Computed values

- the aqueous cleavage of the Ti-N bond of Ti(OH)3-NHTi(OH)3 (a cluster model of the oxidised surface of a nitride of Ti) by two HF, 3 further explicit waters, etchant at 1 mol/L, its parts already together, a path on which the metal first binds the new group: ωB97M-V/C-PCM//B3LYP-D4 (remark: this method missed its lab check; the change with temperature is unreliable; rough, as its top isn't a saddle; the metal has fewer neighbors than in many solids, so may react far more easily than its film; the metal may hold too few waters; ωB97M-V's barriers on metals are below measured ones; forms with a further bridge, which can be much lower, were left out) log10(k_Eyring/s⁻¹) per bond at 80 °C with 1 mol/L pre-associated etchant 7.1